Within GGA-PBEsol, an isolated Cu solute atom in Ta<sub>3</sub>WN<sub>4</sub> (space group P-6m2, hexagonal) is found to have a copper heat of solution of -0.10 eV, a Cu solution enthalpy at saturation of -0.10 eV, a V(cell with one Cu solute) − V(pristine cell) of -0.9 Å³ and an enthalpy of solution at saturation relative to that from the pure element of 0.00 eV.

ScFePt<sub>2</sub> (space group I4/mmm, tetragonal) was studied in r²SCAN, where its crystallographic density D<sub>x</sub> equals 13.14 g/cc, its energy relative to competing phases equals 107 meV atom⁻¹, its atomization energy per atom equals 5.81 eV/atom and its density of states at the Fermi level equals 0.42 per eV per atom.

Within HSEsol, Ba23PbMo8O48 (space group P-1) is found to have an average volume per atom of 16 Å³/atom.

the PrAlO<sub>3</sub> (211) surface (space group I4/mcm, tetragonal) was studied in r²SCAN, where its surface formation energy equals 1.7 J/m².

Mo<sub>3</sub>Au<sub>2</sub>Si<sub>6</sub> (space group Immm, orthorhombic) was studied in r²SCAN, where its G equals 70.8 GPa and its modulus of elasticity in tension equals 188 GPa.

Within r²SCAN, Zn<sub>3</sub>Ga<sub>10</sub>Ge<sub>3</sub>P<sub>16</sub> (space group P-43n, cubic) is found to have an average volume per atom of 20 Å³/atom.

the NbNi<sub>2</sub>Pd (001) surface (space group P2<sub>1</sub>/m, monoclinic) (slab: large) was studied in BEEF-vdW, on RPBE's structures, where its C adsorption energy (BEEF-vdW) equals 3.21 eV, its O adsorption energy (BEEF-vdW) equals -0.87 eV and its E<sub>ads</sub>(C) − E<sub>ads</sub>(O) (BEEF-vdW) equals 4.08 eV.

the double perovskite La<sub>2</sub>MgZrO<sub>6</sub> (112) surface was studied in r²SCAN, where its surface formation energy equals 1.2 J/m².

the TiNbAu (001) surface (space group P4/nmm, tetragonal) (slab: large) was studied in RPBE, where its E<sub>ads</sub>(H) from RPBE equals 0.18 eV, its E<sub>ads</sub>(Cl) from RPBE equals -0.83 eV and its difference in energy of adsorption (H minus Cl) at the GGA-RPBE level equals 1.01 eV.

A (0001) slab of hexagonal Li2Ba2AgAsTe2 (space group P63/mmc, hexagonal) was studied in r²SCAN, where its surface formation energy equals 0.3 J/m².

Within r²SCAN, the (0001) surface of BaNi5Ga3 (space group P-6m2) (no spin) is found to have a surface formation energy of 0.8 J/m².

Within r²SCAN, Ti3C (space group P-3m1) is found to have a net spin moment of 0.0 μB per atom.

Within RPBE, the MgPdTe (100) surface (space group F-43m, cubic) (slab: large) is found to have an E<sub>ads</sub>(H) from RPBE of 0.46 eV.

the Zn<sub>3</sub>AsTe<sub>2</sub> (310) surface (space group Cmc2<sub>1</sub>, orthorhombic) was studied in r2SCAN+rVV10, where its vacuum work function equals 5.2 eV.

BaNiO3 (space group R-3m) was studied in r²SCAN, where its computed direct band gap equals 0.68 eV.

Bi<sub>16</sub>Ge<sub>2</sub>Si<sub>10</sub>O<sub>49</sub> (space group P1, triclinic) was studied in HSE, where its average volume per atom equals 15 Å³/atom.

Hf<sub>4</sub>NbC<sub>4</sub>N (space group C2/m, monoclinic) was studied in r²SCAN, where its crystallographic density D<sub>x</sub> equals 11.98 g/cc, its energy relative to competing phases equals 1 meV atom⁻¹, its atomization energy per atom equals 7.92 eV/atom and its density of states at the Fermi level equals 0.23 per eV per atom.

Cr<sub>2</sub>B<sub>9</sub>P<sub>13</sub> (space group Amm2, orthorhombic) was studied in HSE, where its computed direct band gap equals 0.75 eV.

MgS (space group P6<sub>3</sub>/mmc, hexagonal) was studied in HSE, where its computed band gap E<sub>g</sub> equals 4.1 eV.

Within r²SCAN, Sc2TeO6 (space group P321) is found to have a G of 73 GPa and a modulus of elasticity in tension of 191 GPa.

Within r²SCAN, MoIr<sub>2</sub> (space group C2/c, monoclinic) (elements: metals) is found to have a lowest formation energy of an A<sub>B</sub> + B<sub>A</sub> antisite defect pair of -0.02 eV.

Within r2SCAN+rVV10, BaAc5Te8 (space group I-4) is found to have an E<sub>form</sub> of -1.9 eV/atom.

Within HSE, Ca<sub>3</sub>P<sub>2</sub> (space group Ia-3, cubic) is found to have a computed direct band gap of 2.58 eV.

GdBi<sub>23</sub>Se<sub>30</sub>S<sub>6</sub> (space group Cm, monoclinic) was studied in r2SCAN+rVV10, where its computed band gap E<sub>g</sub> equals 0.5 eV.